Crystal	Symmetry	System	Functional	Result	experimental value
rhombohedral Be17Mn2	R-3m, no. 166	transition: Curie	r2SCAN linear response, mean field	Curie temperature TC in the mean-field approximation (linear-response method) 1814 K	-
tetragonal SnCu2Tl2Se4	P4_2/mcm, no. 132	-	r2SCAN+rVV10	net magnetic moment μ 0.00 μB/atom	-
orthorhombic K2S3	Cmc2_1, no. 36	-	DFT (r2SCAN)	density 2.12 g/cm³; energy relative to competing phases -24 meV atom⁻¹; atomization energy per atom 3.07 eV/atom	density = 2.12 g/cm³ (directly measured, not X-ray density)
pseudobrookite-type TiGa2O5	-	-	DFT (r2SCAN)	net magnetic moment μ 0.00 μB/atom	-
Hg2MnF6	P-31m	-	r2SCAN+U	density 7.16 g/cm³; energy relative to competing phases 74 meV atom⁻¹	-
orthorhombic NiPO4	Cmcm, no. 63	-	r2SCAN+U	maximum atomic magnetic moment μ_max 1.76 μB; saturation magnetization 0.49 T; magnitude of the spin polarisation of the Fermi-level density of states 32 %; min(E_non-FM) − EFM 10 meV per magnetic atom	-
orthorhombic InAgTeSe	I2_12_12_1, no. 24	-	hybrid DFT (HSE06)	calculated Eg^dir 0.93 eV	-
rhombohedral SnLiN	R3m, no. 160	-	DFT (r2SCAN)	formation energy -0.25 eV/atom	-
grattarolaite (Fe3O7P)	-	-	DFT (r2SCAN)	bulk modulus B0 155 GPa	-
Cr2Ga3	P4/m	-	DFT (r2SCAN)	formation energy -0.03 eV/atom	-
Na4Fe3As4	P-42m	-	DFT-PBE	cell volume per atom 20.0 Å³/atom	-
hexagonal BeSc6P2	P-62m, no. 189	-	DFT (r2SCAN)	formation energy -0.77 eV/atom	-
monoclinic NbSeI3	P2/c, no. 13	-	r2SCAN+rVV10	density 5.33 g/cm³; energy relative to competing phases 5 meV atom⁻¹; atomization energy per atom 3.40 eV/atom	-
CoPdF4	P21/c	-	r2SCAN+U	formation energy -1.88 eV/atom	-
NiPtRh2O6	R3	-	r2SCAN+U	G 98.7 GPa; Young modulus 259 GPa	-
cubic Ni3LiO4	I4_132, no. 214	-	r2SCAN+U	cell volume per atom 8.8 Å³/atom	-
monoclinic Fe3CoLi4O8	C2, no. 5	-	r2SCAN+U	cell volume per atom 11.4 Å³/atom	-
rhombohedral ThMnI6	R-3, no. 148	-	r2SCAN+U	formation energy -1.16 eV/atom	-
monoclinic Li7SbSi2O10	C2/m, no. 12	-	DFT (r2SCAN)	net magnetic moment μ 0.00 μB/atom	-
CsFe(CO3)2	R-3	-	DFT (r2SCAN)	cell volume per atom 14.1 Å³/atom	-
BaPtPbF	P4/nmm	-	DFT (r2SCAN)	formation energy -1.91 eV/atom	-
rhombohedral Mo6LaAs2S6	R-3, no. 148	-	a learned potential, on a structure that the potential relaxed and DFT didn't	V_MLIP (MLIP-relaxed geometry, not DFT-relaxed) 18.50 Å³/atom; MLIP formation energy (MLIP-relaxed structure, no DFT relaxation) -0.769 eV/atom; ML-potential decomposition energy (negative if stable, structure relaxed by the potential and not by DFT) 187 meV atom⁻¹	-
hexagonal TaBa3S5	P6_3/mcm, no. 193	-	hybrid DFT (HSE06)	calculated energy gap 0.00 eV	-
matlockite-type BaIF	-	-	an optimally tuned hybrid with spin-orbit coupling	calculated energy gap 6.01 eV	-